DFT results

At the DFT (r2SCAN) level, orthorhombic Zr3Co3Zn2Hg (space group Amm2) (Pm order with 50% unlike pairs) shows a density of 8.931 g/cm³, a mean NN distance of 2.592 angstrom, an a-axis length of 6.592 angstrom, a unit-cell edge length b of 12.33 angstrom and a lattice parameter c of 7.152 angstrom.

According to CHGNet 0.3.0 (machine-learned potential), tetragonal NpAsTe (space group P4/nmm) has a cell volume per atom of 25 Å^3/atom.